TaMg2Na3O6 (C2/m, monoclinic) by r2SCAN → total magnetic moment per atom 0.00 Bohr magnetons per atom
NiTa2S5 (Cmcm) by PBE → total magnetic moment per atom 0.00 Bohr magnetons per atom
Ga4Al6Sn (I4/mmm) by r2SCAN → total magnetic moment per atom 0.00 Bohr magnetons per atom
MgLiSCl (P4/mmm, tetragonal) by r2SCAN → total magnetic moment per atom 0.00 Bohr magnetons per atom
InLuRb2F6 (R3, rhombohedral) by r2SCAN+rVV10 → total magnetic moment per atom 0.00 Bohr magnetons per atom
SnHg3Rh4 (Im-3m, cubic) by r2SCAN → total magnetic moment per atom 0.00 Bohr magnetons per atom
SnIn6Ca (Immm, orthorhombic) by r2SCAN → total magnetic moment per atom 0.00 Bohr magnetons per atom
K3Sc2V3O12 (P213) by r2SCAN → total magnetic moment per atom 0.00 Bohr magnetons per atom
Li2SO4 (P63/m, hexagonal) by r2SCAN+rVV10 → total magnetic moment per atom 0.00 Bohr magnetons per atom
Hg2GeO4 (Fddd, orthorhombic) by HSE06 → total magnetic moment per atom 0.00 Bohr magnetons per atom
PtO5S (C2/c, monoclinic) by LDA → total magnetic moment per atom 0.00 Bohr magnetons per atom
NpBa2LiO6 (Fm-3m, cubic) by r2SCAN → total magnetic moment per atom 0.00 Bohr magnetons per atom
cubic MoC by r2SCAN → total magnetic moment per atom 0.00 Bohr magnetons per atom
SnTiS2 (R-3m, rhombohedral) by r2SCAN+rVV10 → total magnetic moment per atom 0.00 Bohr magnetons per atom
Na2Pb2O3 (R3c) by r2SCAN → total magnetic moment per atom 0.00 Bohr magnetons per atom
Te6O11Cl2 (P21, monoclinic) by r2SCAN+D4 → total magnetic moment per atom 0.00 Bohr magnetons per atom